{"formula": "ferroelectric orthorhombic ZrO2", "case": "point defect O(i)", "xc": "r²SCAN with HSE06 band edges", "zero phonon line (electron capture at charge 0) [eV]": 2.98, "relaxation energy (electron capture at charge 0) [eV]": 2.80}
{"formula": "alpha-GaN", "case": "F(i)-H(i) associate", "xc": "HSE06", "remark": "F_i–H_i(+2) can rearrange into a lower defect; F_i–H_i can rearrange into a lower defect", "net spin moment (charge +2) [μB]": 0}
{"formula": "L12 Ni3Pd", "sg": "Pm-3m", "case": "(111) surface, ending in Ni3Pd over Ni3Pd", "xc": "r2SCAN", "outer atoms move out from slab middle (Ni) [Å]": -0.05, "outer atoms move out from slab middle (Pd) [Å]": 0.05}
{"formula": "MgZn3S4", "sg": "I-42m, #121", "case": "vanadium replacing Mg", "xc": "r²SCAN with HSE06 band edges", "emission width at 300 K (hole capture at charge 0) [eV]": 0.42}
{"formula": "aragonite CaCO3", "case": "point defect V(O), defect on 8d at 0.09, 0.03, 0.82, under the growth conditions where it forms most easily", "xc": "r²SCAN with HSE06 band edges", "formation energy with Fermi level at valence band top (charge +2) [eV]": -2.31, "formation energy with Fermi level at valence band top (charge +1) [eV]": -0.53, "formation energy with Fermi level at valence band top (charge 0) [eV]": 1.94, "formation energy with Fermi level at valence band top (charge -1) [eV]": 6.88, "formation energy with Fermi level at valence band top (charge -2) [eV]": 12.26}
{"formula": "Y5Pt3", "sg": "P63/mcm", "case": "(10-11) surface, ending in YPt over Y", "xc": "r2SCAN", "work function [eV]": 3.13}
{"formula": "double perovskite Ba2YSbO6", "case": "(1 1 0) face, top layer 2 O, then Ba2YSbO2, from the bulk band edges", "xc": "r2SCAN", "electron affinity [eV]": 1.26}
{"formula": "Li4Ba", "sg": "P6_3/mmc, #194", "case": "(10-10) face, top layer 4 Li, then Li", "xc": "r2SCAN", "work function [eV]": 2.82}